Simulation summary

Within r2SCAN-D4/SMD//B3LYP-D4, the aqueous oxidation of the In-As bond of In(OH)2(H2O)-AsH2 (a cluster model of InAs) by Br2 (3 further explicit waters, etchant at 1 mol/L, multistep oxidation) (remark: this method missed its lab check; the change with temperature is unreliable; rough, as its top isn't a saddle; the metal has fewer neighbors than in many solids, so may react far more easily than its film; the metal may hold too few waters; ωB97M-V's barriers on metals are below measured ones) is found to have a log10 of the Eyring rate constant per bond (s⁻¹) at 80 °C and 1 M etchant of 10.8.
the reaction RhCp(CO)2* → RhCp(CO)* + CO* on Rh(100) was studied in harmonic transition-state theory on RPBE//rev-vdW-DF2 (remark: a ligand is bound by another atom than usual; an adsorbate's ring lies on the surface, and has nearly left its metal), where its base-10 logarithm of the per-site reverse rate constant in s⁻¹ at 300 °C and unit coverages equals 8.7.
Within RPBE on rescaled r2SCAN geometries, the Ni_Cu + H_i defect complex in copper (Fm$\bar{3}$m, no. 225) (cell with 108 lattice sites, defect–defect distance 3.14 Å, 3 bridging host atoms, H 6-fold coordinated to Cu) (remark: not checked against measurements) is found to have a binding energy of the complex (positive if association is favoured) of -0.022 eV.
Fe migration by the vacancy mechanism in TaN (P-6m2) (on Ta's site, paired with a vacancy of Ta) was studied in optB86b-vdW on r2SCAN geometries (remark: the same calculation in r2SCAN missed its lab check), where its activation energy of diffusion at a fixed vacancy concentration equals 2.78 eV.
An Y substitutional on Zr in monoclinic zirconia (charge +1, spin 1, about C1 symmetry, nucleus: O with 3 Zr at 2.07 to 2.17 Å, 2.66 Å from the atom with the most spin) was studied in DD-PBE0 on HSE06 geometries (remark: a lower, rearranged state exists), where its ¹⁷O isotropic hyperfine coupling constant equals -4.68 MHz, its ¹⁷O anisotropic HFCC A$_{aniso}$ (A∥ = A$_{iso}$ + 2A_aniso) equals -5.54 MHz, its ¹⁷O quadrupole coupling constant equals 0.90 MHz and its net unpaired spin inside the atomic Voronoi polyhedron equals 0.065 electrons.
Brittle cleavage parallel to the (10$\bar{1}$0) crystallographic plane of cadmium (P6$_{3}$/mmc, no. 194) (cut across the 1.71 Å interlayer gap) was studied in DFT-r2SCAN, where its number of broken bonds per unit area equals 34.9 per nm² and its constrained (uniaxial-strain) modulus M normal to the plane equals 128 GPa.
Within RPBE//r2SCAN+rVV10, the etch step (*O)3Si(NH2) + HF(g) + H2O(g) → (*O)3SiF + H2O(g) + NH3(g) (HF replacing NH2, with H2O as the proton's relay) on α-cristobalite SiO2(101) with 4.9 NH2 per nm² (1.63 nm² cell) (remark: not checked against measurements; the surface is metastable, as it has a lower form) is found to have an energy of co-adsorption of both molecules prior to reaction (exothermic negative) of -0.73 eV, an overall reaction energy (isolated reactants to isolated products) of -0.78 eV, a reaction energy from separated reactants to separated products at the most favorable site found of -0.91 eV, a relative energy of the adsorbed product state (separated reactants = 0) of -1.00 eV and a total desorption energy of the two gaseous products of 0.22 eV.
An O atom (neighbours Zn at 1.82 Å (which has 3 O), In at 2.10 Å (5 O), In at 2.23 Å (5 O); 3.91 Å from the defect) at an O vacancy (charge 0; the missing O was bonded to 3 In and 1 Ga; nearest metals In at 2.0 Å, Ga at 2.0 Å, In at 2.2 Å, In at 2.5 Å and Zn at 3.5 Å) in amorphous InGaZnO$_{4}$ with a low mass density of 4.75 g cm⁻³ was studied in r2SCAN with half a core hole (remark: such values missed their lab check; a learned potential made the glass), where its defect-induced shift of the same atom's O K-edge onset equals -0.55 eV and its defect-induced shift of the same atom's O K-edge absorption centroid equals -0.19 eV.